Calculated properties

LiTlNiF6 in P42nm by r2SCAN+U -> net magnetization 0.00 Bohr magnetons per atom
Be2La2O5 in C2/c, monoclinic by DFT (r2SCAN) -> net magnetization 0.00 Bohr magnetons per atom
Cs2ZrB2O6 in R-3m, rhombohedral by optB86b-vdW -> net magnetization 0.00 Bohr magnetons per atom
Ti2ON in P4/mmm, tetragonal by DFT (r2SCAN) -> net magnetization 0.00 Bohr magnetons per atom
Sn2HgBa in Cmcm, orthorhombic by r2SCAN+rVV10 -> net magnetization 0.00 Bohr magnetons per atom
Ti4Li2O9 in P-3c1, trigonal by DFT (r2SCAN) -> net magnetization 0.00 Bohr magnetons per atom
Ba8P5Br in I-4, tetragonal by r2SCAN+rVV10 -> net magnetization 0.00 Bohr magnetons per atom
Fe2Cu3CaSb2O12 in Pn-3, cubic by r2SCAN+U+rVV10 -> net magnetization 0.35 Bohr magnetons per atom
Ni3Fe7 in P4/mmm, tetragonal by DFT (r2SCAN) -> net magnetization 2.15 Bohr magnetons per atom; vs observed: Fe0.7Ni0.3 (alloy): saturation moment per atom 2.272 μB (2 K, mean moment, mainly bcc with minor fcc before annealing)
Ga2Au3Ac in Pnma, orthorhombic by DFT (r2SCAN) -> net magnetization 0.00 Bohr magnetons per atom
Ga2Si2O7 in C2/c, monoclinic by DFT (r2SCAN) -> net magnetization 0.00 Bohr magnetons per atom
ZnLi2GeSe4 in Pc, monoclinic by DFT (r2SCAN) -> net magnetization 0.00 Bohr magnetons per atom